Calculated properties

Mn at the Σ11 (113)[1-10] symmetric tilt grain boundary in fcc Ir, substituting for Ir, 1.17 solute atoms per nm² | PBEsol | magnetic moment at the Mn solute site: 2.67 μ_B
Mn at the Σ7 (21-30)[0001] symmetric tilt grain boundary in hcp Ru, substituting for Ru, 1.64 solute atoms per nm² | LDA | magnetic moment at the Mn solute site: 3.24 μ_B
Mn at the symmetric Σ11 (113)[1-10] tilt GB in face-centered cubic Cu, substituting for Cu, 1.18 solute atoms per nm² | LDA | magnetic moment at the Mn solute site: 3.53 μ_B